First-principles data

TiSn2Se6 in C2/m / r2SCAN+rVV10 / density of states within about 0.2 eV of the Fermi energy 0.212 states/eV per atom
CSi3 in R-3m / r2SCAN meta-GGA / a-axis lattice constant 3.402 angstrom / unit-cell parameter c 35.18 angstrom